Relaxed structures from a DFT study of these cases:
- the reaction Mg* + 2 Cl* → Mg vacancy + MgCl2(g) at a top Mg atom (originally bonded to 5 Cl) on MgCl2(10-14)
- the reaction Mg* + 2 Cl* + 2 SMe2(g) → Mg vacancy + MgCl2(SMe2)2(g) at a top Mg atom (originally bonded to 5 Cl) on MgCl2(10-14)
- the etch reaction MgCl2(s) + 2 SMe2(g) → MgCl2(SMe2)2(g) of bulk MgCl2 (R-3m)
- a top Mg atom (originally bonded to 5 Cl) carrying 1 SMe2 on MgCl2(10-14)

They can include metastable forms and reference structures, such as a clean host or a free molecule. Learned potentials proposed many of the starting structures, and made any amorphous part.

A molecule (C4Cl2H12MgS2), relaxed in r2SCAN+rVV10:
21
C4Cl2H12MgS2
Mg -0.339 -0.127 -0.658
Cl 0.541 1.038 -2.367
Cl -2.03 -1.6 -0.491
S -0.983 1.665 1.039
C 0.088 3.056 0.616
C -2.486 2.126 0.146
H 1.054 2.868 1.079
H 0.211 3.115 -0.464
H -0.335 3.973 1.022
H -3.171 1.284 0.224
H -2.925 3.01 0.605
H -2.257 2.315 -0.903
S 1.674 -1.409 0.244
C 0.937 -2.663 1.316
C 1.877 -2.363 -1.279
H 0.734 -2.186 2.273
H 0.003 -3.02 0.884
H 1.648 -3.475 1.461
H 2.199 -1.663 -2.048
H 2.634 -3.13 -1.13
H 0.927 -2.813 -1.569

A molecule (C4Cl2H12MgS2), relaxed in r2SCAN+rVV10:
21
C4Cl2H12MgS2
Mg 0.468 0.576 0.116
Cl 0.498 1.195 2.277
Cl 1.514 1.313 -1.732
S 1.127 -1.888 0.175
C 0.691 -2.408 1.849
C 2.886 -1.528 0.393
H 0.898 -1.605 2.555
H 1.241 -3.314 2.101
H -0.376 -2.623 1.85
H 3.231 -1.076 -0.535
H 3.026 -0.828 1.217
H 3.426 -2.453 0.583
S -2.012 0.724 -0.466
C -2.112 2.496 -0.121
C -2.027 0.739 -2.272
H -1.971 2.617 0.951
H -3.092 2.868 -0.416
H -1.325 3.028 -0.656
H -1.937 -0.294 -2.601
H -2.974 1.148 -2.621
H -1.18 1.311 -2.647
